First-principles data

Calculations on BaCo2N2 (#140) with DFT (r2SCAN) (remark: With all its spins parallel, the crystal lies 1.4 meV per spin above this order in r2SCAN, which is far less than in the model. So its spins don't follow the model, and none of these values can be relied on) yield a mean spins with what they induce (Co) of 0.37 μB.

With r2SCAN+U, we obtain for ScVF7 (Cmcm) a mean spins with what they induce (V) of 1 μB.

Calculations on Mn2Fe(CN)6 (#162) with DFT (r2SCAN) yield a mean spins with what they induce (Mn) of 5 μB.

Calculations on KGdZnTe3 (Cmcm) with r2SCAN+rVV10 yield a mean spins with what they induce (Gd) of 7 μB.

With DFT (r2SCAN), we obtain for VSbO2 (#12) a mean spins with what they induce (V) of 2.13 μB.

Calculations on BaLaMnSnO6 (#8) with r2SCAN+U yield a mean spins with what they induce (Mn) of 4 μB.

Calculations on MnTeO4 (#65) with DFT (r2SCAN) yield a mean spins with what they induce (Mn) of 4.73 μB.

With DFT (r2SCAN), we obtain for Ti3TeSe6 (#164) a mean spins with what they induce (Te) of 0.32 μB.

Calculations on Cd3MnTe4 (#25) with DFT (r2SCAN) yield a mean spins with what they induce (Mn) of 4.94 μB.

With DFT (r2SCAN), we obtain for TlBa2PrCu2O7 (#123) a mean spins with what they induce (Cu) of 0.61 μB.

Calculations on CsTlMn2Br6 (#15) with r2SCAN+U+rVV10 yield a mean spins with what they induce (Mn) of 5 μB.

Calculations on ZrFeAl4 (Pmma) with DFT (r2SCAN) (remark: With all its spins parallel, the crystal lies 16 meV per spin above this order in r2SCAN, which is far less than in the model. So its spins don't follow the model, and none of these values can be relied on) yield a mean spins with what they induce (Fe) of 0.63 μB.

Calculations on LaRuO4F (C2/m) with DFT (r2SCAN) yield a mean spins with what they induce (Ru) of 2 μB.

With DFT (r2SCAN), we obtain for Cr2GeC MAX phase (remark: With all its spins parallel, the crystal lies 52 meV per spin above this order in r2SCAN, which is far more than in the model. So its spins don't follow the model, and none of these values can be relied on) a mean spins with what they induce (Cr) of 2.11 μB.

Calculations on VWPt2 (#65) with DFT (r2SCAN) yield a mean spins with what they induce (V) of 1 μB.

With r2SCAN+U, we obtain for Ni3CoF8 (C222) a mean spins with what they induce (Co) of 3 μB.

Calculations on LiY5Mo2O12 (#8) with DFT (r2SCAN) yield a mean spins with what they induce (Mo) of 1.21 μB.

Calculations on BaAg2ZnF8 (#2) with DFT (r2SCAN) yield a mean spins with what they induce (Ag) of 1 μB.

With r2SCAN+U, we obtain for La4Co3RuO12 (#2) (remark: Some of its fitted couplings may be false, so none of these values can be relied on) a mean spins with what they induce (Ru) of 3 μB.

Calculations on VCrRu (#129) with DFT (r2SCAN) (remark: With all its spins parallel, the crystal lies 65 meV per spin above this order in r2SCAN, which is far less than in the model. So its spins don't follow the model, and none of these values can be relied on) yield a mean spins with what they induce (V) of 0.43 μB and a mean spins with what they induce (Cr) of 1.85 μB.

With r2SCAN+U+rVV10, we obtain for WMo2Br12 (#162) a mean spins with what they induce (Mo) of 3 μB.

With r2SCAN+rVV10, we obtain for Li2BaTcCl8 (#2) a mean spins with what they induce (Tc) of 3 μB.

Calculations on Ca2FeTeO6 (#2) with r2SCAN+U yield a mean spins with what they induce (Fe) of 4 μB.

With DFT (r2SCAN), we obtain for Ca2FeO4 (#139) a mean spins with what they induce (Fe) of 3.76 μB.

With r2SCAN+U, we obtain for Cs2Fe(SO4)2·6H2O (#14) a mean spins with what they induce (Fe) of 4 μB.

With DFT (r2SCAN), we obtain for Ag2SiF8 (#12) a mean spins with what they induce (Ag) of 1 μB.

Calculations on falottaite (MnC2O4·3H2O) with r2SCAN+U+rVV10 yield a mean spins with what they induce (Mn) of 5 μB.

With DFT (r2SCAN), we obtain for FeRuS2 (#115) a mean spins with what they induce (Fe) of 1.89 μB.

Calculations on Nb3V3Pt2 (#155) with DFT (r2SCAN) yield a mean spins with what they induce (V) of 0.79 μB.

With r2SCAN+rVV10, we obtain for Tl3GdS3 (#11) a mean spins with what they induce (Gd) of 7 μB.

Calculations on MgNiAl4O8 (#160) with r2SCAN+U yield a mean spins with what they induce (Ni) of 2 μB.

With r2SCAN+U, we obtain for LiCoInF6 (#102) a mean spins with what they induce (Co) of 3 μB.